* BiGaSr2As in #11: r2SCAN+rVV10 states at the Fermi level per eV per atom of its element (Sr 4d) 0.34, states at the Fermi level per eV per atom of its element (Ga 4s) 0.11, states at the Fermi level per eV per atom of its element (Ga 4p) 0.48, states at the Fermi level per eV per atom of its element (Bi 6s) 0.034, states at the Fermi level per eV per atom of its element (Bi 6p) 0.33, states at the Fermi level per eV per atom of its element (As 4s) 0.005
* RbCeIn2Cl6 in R3: r2SCAN+U mean Bader charge (Rb) 0.88 e, mean Bader charge (Ce) 2.09 e, mean Bader charge (In) 0.80 e, mean Bader charge (Cl) -0.76 e